lead metatantalate [P4/mmm] | r2SCAN meta-GGA | volume: 13.8 Å³ per atom
ThOF2 [P-3c1] | r2SCAN meta-GGA | formation enthalpy: -4.35 eV per atom [expt.: ThOF2 (phase not stated): formation enthalpy = -401 kcal/mol, or -4.35 eV/atom (298 K)]
B₂Mn₂NiO₆ [P2₁2₁2] | r2SCAN meta-GGA | D_calc: 4.39 g/cc | formation energy ΔEcp relative to the most competing phases: 49 meV atom⁻¹ | cohesion energy: 5.78 eV per atom
N₂TeTh₂ [I4/mmm] | DFT (PBE) | formation enthalpy: -1.80 eV per atom